DFT results

Task: estimate the r²SCAN ΔSCF on r²SCAN+rVV10 geometries result for a C atom (bonded to 3 H and N; one of 8 alike) of intact adsorbed Zr(NMe2)4 on amorphous SiO2 bearing 4.1 OH groups per square nanometer (0.69 nm⁻² coverage) (remark: not checked against measurements; one small patch, and a learned potential made the glass; the surface is metastable, as it has a lower form; at best metastable, as a reacted form is lower).
Answer: C 1s core-level shift relative to C bonded to 3 H and N in gas-phase Zr(NMe2)4 -0.26 eV, C 1s core-level shift excluding final-state screening (vs. C coordinated to 3 H and one N in Zr(NMe2)4 gas) 0.44 eV and final-state (screening) part of the C 1s shift (relative to C bonded to 3 H and N in gaseous Zr(NMe2)4) -0.70 eV